Calculations on Cu2SnS4 (R-3m) (element: Sn) with r²SCAN yield a maximum isomer shift difference Δδ between ¹¹⁹Sn sites of 0.00 mm/s and a peak separation of the ¹¹⁹Sn quadrupole doublet of 0.08 mm/s.